the splitting of the silicon–hydrogen bond of Si(GeH3)2(OH)–H (a cluster mimicking SiGe) by HF dissolved in water (with 3 extra explicit water molecules and 1 M etchant, via an associative route) was studied in r²SCAN-D4/SMD//B3LYP-D4 (remark: this method missed its lab check), where its activation free energy at 25 °C (largest rise from the reactants or any earlier minimum) equals 51.4 kJ/mol and its base-10 logarithm of the per-bond Eyring rate in s⁻¹ at 25 °C and an etchant concentration of 1 mol L⁻¹ equals 3.8.

Within harmonic transition-state theory on rev-vdW-DF2, the reaction C2H2* → 2 CH* on Si-terminated hexagonal MoSi2(10-11) (remark: this method missed its lab check on barriers; a much lower path may exist) is found to have a log10 of the forward rate constant in s⁻¹ at 200 °C of -2.9, a log10 of the forward rate constant in s⁻¹ at 300 °C of 0.0, a log10 of the forward rate constant in s⁻¹ at 400 °C of 2.0, a log10 of the reverse rate constant in s⁻¹ at 300 °C, per site at unit coverages of 0.8 and a log10 of the reactive sticking coefficient at 300 °C of 0.0.

the gas-phase dissociative electron attachment e⁻ + AlHI2 → AlI2 + H⁻ was studied in ωB97M-V//ωB97X-D3(BJ) (remark: not checked against measurements), where its minimum energy thermochemically required for the reaction at 0 K equals 2.67 eV.

Within HSE06, the Σ21 (541)[-111] symmetric tilt grain boundary in diamond-cubic Si (remark: from thin grains and few k-points, so it can be tenths of an eV off; the cell has a built-in field; may depend on the cell's size) is found to have a computed band gap of 1.41 eV, an E_HO − E_VBM(bulk) of -0.05 eV and a lowest empty level relative to the bottom of the bulk conduction band of 0.22 eV.

Within r²SCAN+rVV10, the reaction O-H* + Si(nPr)Cl3 → O-Si(nPr)Cl2* + HCl (first ligand exchange) on hydroxylated monoclinic HfO2(-111), with 2.3 terminal OH and 2.3 bridging OH per nm² (1.31 nm² cell) (remark: this method missed its lab check on barriers; a lower path may exist) is found to have a barrier height with respect to the start of the path of 0.48 eV, a relative energy of the transition state (zero = separated reactants) of 0.00 eV, an E_a,rev (from an intermediate) of 1.91 eV and an E_a,overall incl. desorption (largest energy increase from any state to a later one) of 0.89 eV.

Within CCSD(T)//ωB97X-D3(BJ), the gas-phase dissociative ionization e⁻ + SiF3(NMe2) → SiF3⁺ + NMe2 + 2 e⁻ (remark: not checked against measurements) is found to have a minimum energy thermochemically required for the reaction at 0 K of 13.67 eV.

A Mg interstitial defect in wurtzite aluminium nitride (q = +2, defect density 1×10²⁰ cm⁻³, without phonon-carrier scattering) was studied in PBEsol (partly with r²SCAN force constants) + T-matrix and Boltzmann transport (remark: the same calculation in r2SCAN missed its lab check on dopants that give free carriers; the defect's scattering is probably a little low), where its lattice thermal conductivity perpendicular to the c axis at room temperature equals 171 W/mK and its lattice thermal conductivity along the c axis at room temperature equals 149 W/mK.

Within PBEsol (partly with r²SCAN force constants) + T-matrix and Boltzmann transport, a H interstitial defect in zincblende GeSi (ordered model, q = -1, n_def = 1×10²⁰ cm⁻³, without phonon-carrier scattering) (remark: the same calculation in r2SCAN missed its lab check on dopants that give free carriers; from a small supercell, whose images affect the defect strongly; the real, disordered material conducts heat much less well) is found to have a reduction in lattice thermal conductivity at room temperature of 36 % and an increase in inverse thermal conductivity at room temperature of 5.3 m K/kW.

Within PBEsol on rescaled r²SCAN geometries, a self-supporting film (orientation (111), thickness 1.86 nm) of copper (Cu) (Fm-3m) (9 atomic layers thick, top surface covered by an ordered hydrogen overlayer at 9 atoms nm⁻², T = 300 K, current ∥ [1-21]) (remark: not checked against measurements) is found to have a ballistic conductance divided by width (G_b/W) of 21.5 G₀/nm, a Sharvin conductance per unit area of 0.901 ×10¹⁵ S/m², a ballistic conductance per area normalized to the bulk value of 0.792, a fraction of bulk conductivity at the same constant scattering time of 0.590 and a ballistic conductance ratio G/G_clean (same crystallographic direction) of 0.811.

Within r2SCAN, Si on O's site in ZrO2 (P42/nmc) (remark: this charge state isn't settled) is found to have a m_loc(Si), q = -3, PAW-sphere projection of 0.01 μB.

F occupying the oxygen site in amorphous 1:2:1 In-Ga-Zn oxide (local environment of the original O: Ga–O 1.95 and 1.98 Å, Zn–O 2.03 Å, In–O 2.16 Å) was studied in DD-PBE0 (remark: a learned potential made the glass; not checked against measurements; one site in one model; includes a lasting rearrangement of the glass), where its energy change on filling the oxygen vacancy from ½F2 (charge 0 before and +1 after, Fermi level at the conduction band edge, negative if favourable) equals -3.98 eV and its energy change on filling the oxygen vacancy from ½F2 (charge +2 before and +1 after, Fermi level at the conduction band edge, negative if favourable) equals -5.27 eV.

V substituting for Ru at the (110) antiphase boundary in ruthenium monoaluminide (RuAl) (Pm-3m) (fault vector 1/2[1-11], slid laterally off the ideal configuration) was studied in r2SCAN, where its μ(V) at the nearest site to the fault plane equals 1.15 μB.

*CH3C(CH)NCHCHN → *CH3C(C)NCHCHN + *H on the Al/Ni-terminated NiAl(110) facet was studied in rev-vdW-DF2, where its d(C–H) at the transition state for the bond being cleaved equals 1.71 Å, its magnitude of the imaginary frequency at the transition state in the rigid-slab approximation equals 713 cm-1, its total net Bader charge of the adsorbed species in the TS geometry equals -2.69 e and its ZPE correction to E_a,fwd equals -0.14 eV.

AlCl2I* → AlClI* + Cl* on the Al-terminated Al3Ta(110) surface was studied in rev-vdW-DF2 (remark: this method puts whole depositions too far uphill), where its reaction energy with each species adsorbed separately equals 0.44 eV.

an O vacancy near the interface of amorphous La2O3 on amorphous SiO2 (0.5 Å into the amorphous La2O3 from interface 1, total charge +1, reaction: H in the O vacancy → the vacancy + H on a nearby anion) was studied in r2SCAN (remark: one path at one site in one model; only H's modes are counted; not checked against measurements), where its zero-point vibrational energy (ZPVE) correction to the forward barrier height, with H equals -0.088 eV, its zero-point correction to the forward migration or reaction barrier for ²H equals -0.063 eV, its zero-point shift of the backward barrier, protium equals -0.146 eV, its ZPE correction to the reverse activation energy (D) equals -0.103 eV, its ZPE correction to the reaction energy (H) equals 0.057 eV and its ZPE(final state) − ZPE(initial state), D isotope equals 0.041 eV.

a parallel bilayer of HfSe2 sliding from AbC AbC to AbC BcA stacking (site letters run upward through the stack, cations lowercase and anions uppercase) was studied in LDA (remark: not checked against measurements; rough, as the gap is nearly or fully closed), where its sliding barrier (out of AbC AbC stacking) equals 47.56 meV per unit cell, its sliding barrier per area (out of AbC AbC stacking) equals 4.068 meV/Å², its sliding barrier (out of AbC BcA stacking) equals 0.96 meV per unit cell and its peak interlayer shear stress (out of AbC AbC stacking) equals 685 MPa.